We ran PET-OMAD-S (machine-learned potential) on cubic LiZrCu4 (F-43m) and found that its ΔHf is -0.12 eV/atom.

We ran GGA-PBEsol on orthorhombic B3N2As (C222) and found that its ΔHf is -0.25 eV/atom.

When trigonal CoAgSn2 (P-3m1) is calculated with r2SCAN+rVV10, the ΔHf is 0.09 eV/atom.

We ran DFT-LDA on orthorhombic ordered Sn0.5Si0.5HfO4 (Cmmm) and found that its ΔHf is -3.17 eV/atom.

When tetragonal MgY2Rh (P4/mmm) is calculated with MACE-MPA-0 (machine-learned potential), the ΔHf is -0.49 eV/atom.

We ran DFT-LDA on rhombohedral ordered BiAsS0.5Te2.5 (R3m) (remark: doubtful: it includes the strain energy of another functional's geometry) and found that its ΔHf is -0.14 eV/atom.

We ran MACE-MPA-0 (machine-learned potential) on orthorhombic ZrPtGa2 (Cmcm) and found that its ΔHf is -0.77 eV/atom.

We ran r2SCAN+D3(BJ) on monoclinic ordered NbS1.5Se0.5 (Pm) and found that its ΔHf is -1.21 eV/atom.

When SrCaCdI6 (P312) is calculated with mBEEF (remark: doubtful: it includes the strain energy of another functional's geometry), the ΔHf is -1.56 eV/atom.

When orthorhombic Sr2BeSb2 (Cmc2_1) is calculated with r²SCAN, the ΔHf is -0.87 eV/atom.

When Cu3Al2 (phase not stated) is measured, the formation enthalpy is -26.2 kcal/mol (298 K). When Cu3Al2 (I4/mmm) is calculated with HSE (remark: doubtful: it includes the strain energy of another functional's geometry), the ΔHf is -0.21 eV/atom.

When orthorhombic ScPtCu (Cmcm) is calculated with GGA-PBEsol, the ΔHf is -0.80 eV/atom.

We ran PET-OMAD-S (machine-learned potential) on tetragonal CaS3 (P-42_1m) and found that its ΔHf is -1.02 eV/atom.

We ran BLYP on orthorhombic Ca3MnCuO5 (Imm2) and found that its ΔHf is -2.39 eV/atom.

When tetragonal BaFe2C2 (I4/mmm) is calculated with LAK (remark: doubtful: it includes the strain energy of another functional's geometry), the ΔHf is 0.39 eV/atom.

When tetragonal VRu2Zn (P4/mmm) is calculated with r²SCAN, the ΔHf is -0.30 eV/atom.